Rh2Ni3Al10 (space group No. 123) (+4.5% isotropic strain within the (001) plane) was studied in r²SCAN, where its DOS near EF (about ±0.4 eV) equals 0.362 states/eV per atom.